Computed values

Within DFT (PBEsol), ordered Sb2Se0.5Te2.5 (#44) is found to have a density of states within about 0.4 eV of the Fermi level of 0.611 states/eV per atom.
A neutral zinc monovacancy (V_Zn) in ZnCd3STe3 (#38) (cell size N_atoms = 32) was studied in HSE06 hybrid DFT, where its theoretical widest gap near the Fermi level equals 1.413 eV and its theoretical gap between filled and empty levels equals 0.000 eV.
Measurements on undoped GaAs0.25Sb0.75 (alloy, F-43m) find a band gap of 0.68 eV (polycrystal, 300 K, optical). Within r2SCAN meta-GGA, aluminum on the gallium site (Al_Ga) (site 2 of 6) in ordered GaAs0.25Sb0.75 (#8) (dopant: Al, 6.25%) is found to have a theoretical widest gap near the Fermi level of 0.425 eV and a theoretical gap between filled and empty levels of 0.425 eV.
Ru3Sr2BaO9 (#160) was studied in HSE06 hybrid DFT (remark: doubtful: it includes the strain energy of another functional's geometry), where its energy of formation equals -1.83 eV per atom.
Lead on the aluminum site (Pb_Al) in AlLuO3 (#74) (1/8 substitution) was studied in BEEF-vdW, where its net spin moment of the cell equals 1 μB and its largest spin moment on one atom equals 0.289 μB.
Within DFT (PBEsol), bromine on the tellurium site (Br_Te) (site 2 of 2) in ZnCd5S4Te2 (#156) (1/8 substitution) is found to have a substitution energy of -0.20 eV.
PtHg (P4/mmm) was studied in SG4 (remark: doubtful: it includes the strain energy of another functional's geometry), where its energy of formation equals -0.02 eV per atom.
Within HSE06 hybrid DFT, neutral iridium on the hafnium site (Ir_Hf) in InIr2Hf (#139) (cell size N_atoms = 32) is found to have a density of states within about 0.4 eV of the Fermi level of 0.199 states/eV per atom.
Within r2SCAN+D3(BJ), V2Pd3S8 (#164) is found to have a theoretical smallest direct gap of 1.509 eV.
Hafnium on the copper site (Hf_Cu) in stannite-type SnZnCu2Se4 (1/8 substitution) was studied in DFT-LDA (remark: doubtful), where its net spin moment of the cell equals 0.002 μB and its largest spin moment on one atom equals 0.001 μB.
A neutral gold monovacancy (V_Au) (next to 6 Au, 2 La and 4 Zn) in Zn5Au7La (#5) (supercell size: 26 atoms, reference: pure elements) was studied in r2SCAN meta-GGA, where its defect formation energy equals 0.76 eV.
The (010) surface plane of AgYSrSTe2 (#63) (7.1 Å thick film) was studied in r2SCAN+D3(BJ) (remark: doubtful: it includes the strain energy of another functional's geometry), where its surface energy equals 0.67 J/m².
Within DFT-LDA, a neutral In-on-La antisite (next to 2 In and 10 La) in La7In (Fm-3m) (32-atom cell, La-rich) (remark: doubtful: it includes the strain energy of another functional's geometry) is found to have a defect formation energy of 0.81 eV.
Within DFT-LDA, M'-TaLuO4 (remark: doubtful: it includes the strain energy of another functional's geometry) is found to have an energy of formation of -3.59 eV per atom.
Within HSE06 hybrid DFT, Li2RaGeTeSe3 (Cm) is found to have an energy of formation of -1.19 eV per atom.
Within DFT (PBEsol), a neutral Mo-on-Mg antisite in MgZr2Mo (P4/mmm) (32-atom cell) is found to have a density of states within about 0.4 eV of the Fermi level of 0.970 states/eV per atom.
Within r2SCANh, gold on the silver site (Au_Ag) in GaCdAgTe3 (#8) (1/6 substitution) is found to have a theoretical widest gap near the Fermi level of 0.680 eV and a theoretical gap between filled and empty levels of 0.680 eV.
Neutral hydrogen at an interstitial site (H_i) in Nb5B2As (#69) (cell size N_atoms = 32) was studied in r2SCAN meta-GGA, where its density of states within about 0.4 eV of the Fermi level equals 0.296 states/eV per atom.
Antimony on the lead site (Sb_Pb) (site 1 of 4) in ordered PbS0.75Te0.25 (#6) (1/16 substitution) was studied in HSE06 hybrid DFT, where its theoretical widest gap near the Fermi level equals 0.535 eV and its theoretical gap between filled and empty levels equals 0.000 eV.
Within r2SCAN+D3(BJ)-ATM, the (110) surface of BeCd2O3 (Cmc21) (5.0 Å film) is found to have an electron affinity of 4.09 eV.
The (110) surface of SmTl (Pm-3m) (5.5 Å film) was studied in DFT (PBEsol) (remark: doubtful: the cells may differ in a second way, such as a distortion that only some of them made, so their differences needn't come from the stated change), where its work function equals 3.04 eV.
Within HSE06 hybrid DFT, the (11-20) surface plane of Al3RhS6 (#148) (12.0 Å thick film) is found to have a theoretical smallest direct gap of 1.657 eV.
B1 NdP was studied in DFT (PBEsol), where its energy of formation equals -1.47 eV per atom.
Mg2SrF6 (#162) was studied in BLYP (remark: doubtful: it includes the strain energy of another functional's geometry), where its energy of formation equals -3.86 eV per atom.
Within HISS, a (100) film of Pd2SrSb2 (roughly 14 angstroms thick) is found to have a density of states within about 0.2 eV of the Fermi level of 0.349 states/eV per atom.
A neutral germanium monovacancy (V_Ge) (site 9 of 10) in SnGe10Si (#156) (supercell size: 48 atoms, reference: pure elements) was studied in HSE06 hybrid DFT (remark: doubtful: it includes the strain energy of another functional's geometry), where its defect formation energy equals 2.81 eV.
VNi2Ge (P21/m) was studied in HSE06 hybrid DFT (remark: doubtful: it includes the strain energy of another functional's geometry), where its energy of formation equals -0.23 eV per atom.
Within WC, the (100) surface plane of K2NiF4-type ZrBa2O4 (6.3 Å thick film) is found to have a theoretical band gap of 2.86 eV.
The (010) surface plane of Al6CuRu3 (#38) (4.3 Å thick film) was studied in r2SCAN meta-GGA, where its theoretical band gap equals 0.00 eV.
The (100) surface plane of Mo2Ti3WC6 (#12) (9.2 Å thick film) was studied in r2SCAN+SOC (remark: doubtful: it includes the strain energy of another functional's geometry), where its surface energy equals 3.11 J/m².
A neutral W-on-Ta antisite (site 2 of 3) in Ta2NbW3 (Cmmm) (36-atom cell, from the pure elements) was studied in r2SCAN meta-GGA, where its defect formation energy equals -0.07 eV.
Within HSE06 hybrid DFT, the (100) surface plane of Cu2Ni7La3 (#12) (4.1 Å thick film) is found to have a density of states within about 0.2 eV of the Fermi level of 0.253 states/eV per atom.